Calculated properties

At the r2SCAN level, GaIrNiNb (I-4m2, tetragonal) shows a reflectance (450 nm) of 51 %, a reflectance (550 nm) of 53 %, a reflectance (633 nm) of 59 % and a reflectance (650 nm) of 59 %.
According to r2SCAN, PdRhY<sub>2</sub> (P4/mmm, tetragonal) has a reflectance (450 nm) of 36 %, a reflectance (550 nm) of 47 %, a reflectance (633 nm) of 57 % and a reflectance (650 nm) of 59 %.
According to r2SCAN, AlPtSr (P4/nmm, tetragonal) has a reflectance (450 nm) of 58 %, a reflectance (550 nm) of 65 %, a reflectance (633 nm) of 66 % and a reflectance (650 nm) of 66 %.
According to r2SCAN, Rh<sub>2</sub>NiZr (P4/mmm, tetragonal) has a reflectance (450 nm) of 60 %, a reflectance (550 nm) of 56 %, a reflectance (633 nm) of 49 % and a reflectance (650 nm) of 48 %.
At the r2SCAN level, SnRu (Pm-3m, cubic) shows a reflectance (450 nm) of 44 %, a reflectance (550 nm) of 55 %, a reflectance (633 nm) of 52 % and a reflectance (650 nm) of 50 %.
At the r2SCAN level, Ir<sub>3</sub>Sr<sub>2</sub>Ge<sub>5</sub> (Ibam, orthorhombic) shows a reflectance (450 nm) of 42 %, a reflectance (550 nm) of 47 %, a reflectance (633 nm) of 48 % and a reflectance (650 nm) of 49 %.
At the r2SCAN level, ErPdAs (Pnma) shows a reflectance (450 nm) of 44 %, a reflectance (550 nm) of 48 %, a reflectance (633 nm) of 47 % and a reflectance (650 nm) of 47 %.
At the r2SCAN level, Zr<sub>2</sub>Mg (Cmcm, orthorhombic) shows a reflectance (450 nm) of 57 %, a reflectance (550 nm) of 55 %, a reflectance (633 nm) of 58 % and a reflectance (650 nm) of 59 %.
At the r2SCAN level, Y4Rh2In5 (P2/m) shows a reflectance (450 nm) of 46 %, a reflectance (550 nm) of 56 %, a reflectance (633 nm) of 63 % and a reflectance (650 nm) of 64 %.
According to r2SCAN, Au<sub>4</sub>Cu (C2/m, monoclinic) has a reflectance (450 nm) of 49 %, a reflectance (550 nm) of 62 %, a reflectance (633 nm) of 74 % and a reflectance (650 nm) of 78 %.
At the r²SCAN+U level, cubic sodium tungsten bronze (WNaO<sub>3</sub>) shows a reflectance (450 nm) of 6 %, a reflectance (550 nm) of 69 %, a reflectance (633 nm) of 75 % and a reflectance (650 nm) of 76 %.
At the r2SCAN level, Pd<sub>4</sub>NbMg<sub>3</sub> (P4/mmm, tetragonal) shows a reflectance (450 nm) of 53 %, a reflectance (550 nm) of 62 %, a reflectance (633 nm) of 61 % and a reflectance (650 nm) of 63 %.
At the r2SCAN level, CoCr<sub>2</sub>B<sub>2</sub> (Immm, orthorhombic) shows a reflectance (450 nm) of 52 %, a reflectance (550 nm) of 60 %, a reflectance (633 nm) of 61 % and a reflectance (650 nm) of 61 %.
According to r2SCAN, SnGaCuNiLa (P4/nmm, tetragonal) has a reflectance (450 nm) of 44 %, a reflectance (550 nm) of 45 %, a reflectance (633 nm) of 53 % and a reflectance (650 nm) of 55 %.
According to r2SCAN, Sn<sub>5</sub>In<sub>4</sub>Mg (P4/mmm, tetragonal) has a reflectance (450 nm) of 87 %, a reflectance (550 nm) of 85 %, a reflectance (633 nm) of 86 % and a reflectance (650 nm) of 86 %.
According to r2SCAN, SnCu<sub>4</sub>Mg (F-43m, cubic) has a reflectance (450 nm) of 67 %, a reflectance (550 nm) of 73 %, a reflectance (633 nm) of 76 % and a reflectance (650 nm) of 77 %.